First-principles data

formula & space group & system & functional & remark & result \\
\hline
the gas-phase reaction [Pb(NEtMe)2]2 → 2 Pb(NEtMe)2 & - & - & r2SCAN-D4//PBE0-D3(BJ) & not checked against measurements & reaction enthalpy for dissociation at 298 K 129.6 kJ mol⁻¹ \\
4H-silicon carbide & P6₃mc & F–F complex (Fᵢ–Fᵢ), 4H polytype, charge -1, spin 1/2, about Cs symmetry, nucleus: Si with 4 C at 1.89 Å, 3.04 Å from the atom with the most spin & PBEsol on HSE06 geometries & this charge is never the stable one; the isotropic part lacks core polarization & Si-29 contact hyperfine constant -14.9 MHz; anisotropic HF interaction constant b for ²⁹Si (defined by A∥ = a + 2b) -0.78 MHz \\
β-Si3N4 & P63/m & Hg on Si's site, net spin 1 μB at charge -3 and 0 μB at charge -4 & HISS + one-dimensional multiphonon theory with HSE06 coupling & it has rearranged away from the named sites; one charge is never the lowest (negative U); an unsure charge correction; other routes probably dominate; the repulsion is overstated; such values missed their lab check badly, and real capture can be far faster & direct MPE electron capture cross section at 300 K (initial charge -3) 5.3e-24 cm² \\
reaction cyclo[CH2CH2CH2CHCHCH]* → chd* + H* on Mo/N-terminated β-Mo2N(001) & - & chd: 1,3-cyclohexadiene & r2SCAN+rVV10//rev-vdW-DF2 & the same calculation in rev-vdW-DF2 missed its lab check & forward barrier E_a,fwd, referenced to the adsorbed reactant 0.47 eV \\